Calculated properties

| Compound | System | Method | Remark | Work function [eV] |
|---|---|---|---|---|
| CuFeCl$_4$ | two-dimensional crystal, biaxial strain ε$_∥$ = -0.5% | DFT (PBEsol) | - | 6.09 |
| Y$_2$C$_2$IBr | two-dimensional crystal, uniaxial strain of +2% parallel to the shortest primitive vector | DFT (PBEsol) | doubtful | 4.57 |
| TaO$_2$ | two-dimensional crystal | DFT (PBE) | - | 6.85 |
| TaMoS$_2$Se$_2$ | two-dimensional crystal | revPBE | doubtful | 5.47 |